First-principles data

wurtzite GaN, Li–S defect pair (Li_Ga–S_N), charge 0, spin 1/2, about Cs symmetry, nucleus: Li with 3 N at 1.91 to 2.23 Å and 1 S at 2.25 Å, part of the defect, 2.23 Å from the atom with the most spin | hybrid DFT (HSE06) | smallest-magnitude principal component of the ⁷Li HFC tensor: -2.02 MHz | ⁷Li A-tensor eigenvalue with the second-largest absolute value: -2.19 MHz | largest-magnitude principal value of the ⁷Li hyperfine tensor: 7.87 MHz
In3AlAs4 [P-43m], substitutional Re on the Al site (Re_Al), ordered phase of the alloy | r2SCAN+rVV10 with HSE06 band edges | zero-phonon line for hole capture in charge state 0: 0.58 eV | reorganisation energy λ for hole capture by a centre of charge 0: 0.07 eV | emission linewidth at 300 K for hole capture by the 0 charge state: 0.14 eV
rutile SnO2, Ga–H defect pair (Ga_Sn–H_i), charge +1, spin 1/2, about C1 symmetry, nucleus: Sn with 6 O at 2.06 to 2.07 Å, 4.77 Å from the atom with the most spin | DD-PBE0 on HSE06 geometries (remark: the isotropic part lacks core polarization) | ¹¹⁹Sn isotropic hyperfine parameter: 13.8 MHz | A_dip(¹¹⁹Sn) (A∥ = A_iso + 2A_dip): -0.83 MHz
the reaction SiH3Cl* → SiH3* + Cl* on Ni-terminated δ-Ni2Si(100) (axes b < a < c) precovered with 2.9 PF3 per nm², 1.05 nm² cell | harmonic transition-state theory on rev-vdW-DF2 (remark: this method missed its lab check on clean surfaces' barriers; an adsorbed state may be short-lived; it may split as it lands; the barrier may be too high, as the path starts above the reactants' lowest state; the layer rearranges into a higher form than its reference, and a lower one may exist) | log10(kf/s⁻¹) at 200 °C: 5.9 | log10(kf/s⁻¹) at 300 °C: 7.1 | log10(kf/s⁻¹) at 400 °C: 7.9
gaseous WOClI3 | ωB97X-D3(BJ) | magnitude of the dipole moment: 0.79 D
CuAu-type InGaAs2, substitutional Ti on the Ga site (Ti_Ga), total magnetic moment 0 μB for q = +1 and 1 μB for q = 0 | hybrid DFT (HSE06) (remark: such barriers missed their lab check, and real ones can be far lower) | ΔEb for electron capture, q = +1 (classical, from potential energy curves along the configuration coordinate): 0.13 eV | Marcus barrier for electron capture in charge state +1: 0.13 eV | Eb,p (classical, CC diagram, q = 0 before capture): 0.00 eV | hole capture barrier from Marcus theory (initial charge state 0): 0.00 eV
lattice diffusion of C in fcc Cu | DFT (PBEsol) (remark: the same calculation in r2SCAN missed its lab check) | energy of C in the substitutional position above its ground-state configuration there: 1.09 eV | energy of the C interstitial relative to the lowest-energy C configuration there: 0.00 eV
reactant complex of the gas-phase insertion SiH(N(CH3)2)3 + SiCl2 → CH3N(CH3)Si(N(CH3)2)(SiHCl2)N(CH3)CH3, 2S+1 = 1 | ωB97X-D3(BJ) | distance between the Si and H atoms whose bond is broken in the reaction: 1.47 Å | Si–H Mayer BO (bond cleaved in the reaction): 1.01 | internuclear distance R(Si–Si) of the bond created by the reaction: 3.10 Å | Si–Si Mayer bond order (bond formed in the reaction): 0.00 | d(Si–H) for the bond formed by the reaction: 3.67 Å | bond order (Mayer) of the Si–H bond formed on going from reactants to products: 0.00
amorphous Ga-Zn mixed oxide with a molar Ga-to-Zn ratio of 1:2, O atom (bonded to 2 Ga and 1 Zn at 1.83 to 2.03 Å) (the higher in coupling of 2 such), pristine, quenched model 6 | DFT (r2SCAN) (remark: such values missed their lab check; a learned potential made the glass) | nuclear quadrupole coupling constant C_Q of ¹⁷O: 5.97 MHz | EFG asymmetry parameter η: 0.86
As-terminated In0.5Ga0.5As(001) capped with Al2O3, As atom (bonded to 1 Ga at 2.47 Å, 1 As at 2.50 Å and 1 In at 2.65 Å; 5.1 Å from the defect's centre; 0.9 Å into the In0.5Ga0.5As from the interface) at a regular As-As bond with added F (charge -1; 0.2 Å into the In0.5Ga0.5As from the interface) in a stack | HSE06 ΔSCF (remark: atoms' shifts narrowly missed their lab check; one small model of the interface; the alloy is an ordered stand-in; the passivant doesn't stay bonded at the defect) | As 3d CLS vs. the mean BE in the defect-free In0.5Ga0.5As interior: 0.14 eV
a-SiC:H with 42 at.% H (modeled as Si40C44H60), reaction Si-CH3 + HBr → Si-Br + CH4 of one molecule with one Si-CH3 bond, at a representative 1.86 Å Si–C bond, with the attacked Si coordinated by 4 C, and the leaving C by 3 H and 1 Si at 107°, 113° and 114° to that bond | transition-state theory on r2SCAN+rVV10 (remark: not checked against measurements; the glass is a bond-switching model; the highest of 2 saddles; no tunnelling or back reaction) | decadic logarithm of the kinetic prefactor in s⁻¹ with the zero-point vibrational term at 900 °C: 12.1
oxidation of the Si–H bond in SiH(OH)2-H by peracetic acid in aqueous solution, with 3 extra water molecules treated explicitly, 1 mol L⁻¹ etchant, oxidation via a multistep mechanism | ωB97M-V/SMD//B3LYP-D4 (remark: this method missed its lab check) | Gibbs free energy barrier at 25 °C (largest rise from the reactants or any preceding minimum): 99.5 kJ/mol | decadic logarithm of the Eyring–Polanyi rate per bond in s⁻¹ at 25 °C with etchant at 1 mol dm⁻³: -4.6 | log10 of the bimolecular Eyring rate constant per bond (L mol⁻¹ s⁻¹, 25 °C, dilute limit): -4.6